Simulation summary

a short-circuited Ru(0001)/Hf0.5Zr0.5O2(111)/Ru(0001) capacitor with a polar Pca2_1 film (6 cation planes thick, ordered alloy, hcp Ru strained to fit the film, abrupt single-domain model, polarization counted from cubic fluorite, with Al in place of all the outermost cations and 1/2 O removed for each outermost cation at its top interface, polarized away from the top interface, at the interface that the polarization points away from) was studied in r²SCAN+rVV10 (remark: not checked against measurements; the film reconstructed here), where its number of contacts per unit area between film O and electrode Ru atoms equals 8.8 per nm², its shortest O(film)–Ru(electrode) distance equals 1.99 Å, its avg. contact length, film O to electrode Ru equals 2.19 Å, its number of contacts per unit area between film Al and electrode Ru atoms equals 13.3 per nm², its shortest Al(film)–Ru(electrode) distance equals 2.61 Å and its avg. contact length, film Al to electrode Ru equals 2.92 Å.